{"formula": "Nb5Si3B", "sg": "P63/mcm, hexagonal", "xc": "r²SCAN", "density [g/cm^3]": 6.99, "decomposition energy ΔE_d (compound minus competing phases) [meV per atom]": -6, "cohesive energy (E_coh) [eV per atom]": 6.57, "DOS(E_F) [per eV per atom]": 0.46}
{"formula": "KNaSr8Sn2Se6S2", "sg": "Pmmn, orthorhombic", "xc": "r²SCAN", "density [g/cm^3]": 4.07, "cohesive energy (E_coh) [eV per atom]": 4.13}
{"formula": "Ag8Ru8O27", "sg": "P-4m2, tetragonal", "xc": "r2SCAN+U", "density [g/cm^3]": 6.73, "decomposition energy ΔE_d (compound minus competing phases) [meV per atom]": 54, "DOS(E_F) [per eV per atom]": 0.05}
{"formula": "LiZnN (lithium zinc nitride)", "sg": "Pnma, orthorhombic", "xc": "r²SCAN", "density [g/cm^3]": 4.89, "decomposition energy ΔE_d (compound minus competing phases) [meV per atom]": 41, "cohesive energy (E_coh) [eV per atom]": 2.96, "lab value": "LiZnN (antifluorite type, F-43m): density 4.61 g/cm³"}
{"formula": "Sr3AsN", "sg": "Pnma", "xc": "r²SCAN", "density [g/cm^3]": 4.43, "decomposition energy ΔE_d (compound minus competing phases) [meV per atom]": -86, "cohesive energy (E_coh) [eV per atom]": 3.71}
{"formula": "SrLa3Cr4O12", "sg": "Cm, monoclinic", "xc": "r²SCAN", "density [g/cm^3]": 6.51, "decomposition energy ΔE_d (compound minus competing phases) [meV per atom]": 0, "cohesive energy (E_coh) [eV per atom]": 6.15, "DOS(E_F) [per eV per atom]": 0.26}
{"formula": "Ra3MgAu5", "sg": "Pmmn, orthorhombic", "xc": "r²SCAN", "density [g/cm^3]": 10.19, "decomposition energy ΔE_d (compound minus competing phases) [meV per atom]": 2, "cohesive energy (E_coh) [eV per atom]": 3.28, "DOS(E_F) [per eV per atom]": 0.45}
{"formula": "CaNiAs2", "sg": "Cmcm, orthorhombic", "xc": "r²SCAN", "density [g/cm^3]": 5.52, "decomposition energy ΔE_d (compound minus competing phases) [meV per atom]": 38, "cohesive energy (E_coh) [eV per atom]": 3.88, "DOS(E_F) [per eV per atom]": 0.36}
{"formula": "PbSe (lead selenide)", "sg": "Cmcm, orthorhombic", "xc": "vdW-DF-cx", "density [g/cm^3]": 8.53, "decomposition energy ΔE_d (compound minus competing phases) [meV per atom]": 39, "lab value": "PbSe (Fm-3m): density 8.3 g/cm³"}
{"formula": "Hf3In2C2", "sg": "R-3m, rhombohedral", "xc": "r²SCAN", "density [g/cm^3]": 10.89, "decomposition energy ΔE_d (compound minus competing phases) [meV per atom]": 54, "cohesive energy (E_coh) [eV per atom]": 6.34, "DOS(E_F) [per eV per atom]": 0.43}
{"formula": "CuAu2TaTe4", "sg": "Pma2, orthorhombic", "xc": "r2SCAN+rVV10", "density [g/cm^3]": 8.40, "decomposition energy ΔE_d (compound minus competing phases) [meV per atom]": 3, "cohesive energy (E_coh) [eV per atom]": 4.00}
{"formula": "Ti4PdZnGa10", "sg": "Pmmm, orthorhombic", "xc": "r²SCAN", "density [g/cm^3]": 7.19, "decomposition energy ΔE_d (compound minus competing phases) [meV per atom]": 38, "cohesive energy (E_coh) [eV per atom]": 3.72, "DOS(E_F) [per eV per atom]": 0.35}